Computed values

formula, system, functional, remark, principal ³³S hyperfine value (smallest in size) [MHz], principal ³³S hyperfine value (middle in size) [MHz], principal ³³S hyperfine value (largest in size) [MHz]
zincite (ZnO), "N atom occupying an O lattice site adjacent to a S atom occupying an O lattice site, charge +2, spin 1/2, about C1 symmetry, nucleus: S with 1 N at 1.67 Å and 3 Zn at 2.33 to 2.38 Å, part of the defect, 1.67 Å from the atom with the most spin", HSE, the isotropic part lacks core polarization, -28.5, -31.6, 79.7